First-principles data

We ran r2SCAN+rVV10 on a neutral Pb interstitial in Mg4PbP2As2 in P4/mmm (36-atom cell) and found that its density of states within about 0.4 eV of the Fermi level is 0.397 states/eV per atom.